initially clean Mo(100) with 5.1 S atoms added per nm², recoil ejection of S from the surface, 7.471 eV primary knock-on atom S in the topmost position, 5 S–Mo bonds to the slab, directed along the normal toward vacuum, 0.79 nm² cell, 0 K, one simulation; r2SCAN molecular dynamics; magnetic moment within the S's atomic spheres (at 8.13 fs): 0.00 μB; magnetic moment within the S's atomic spheres (at 17.01 fs): 0.00 μB; magnetic moment within the S's atomic spheres (at 25.47 fs): 0.00 μB; magnetic moment within the S's atomic spheres (at 37.99 fs): 0.00 μB; magnetic moment within the S's atomic spheres (at 54.43 fs): 0.66 μB; magnetic moment within the S's atomic spheres (at 71.41 fs): 0.81 μB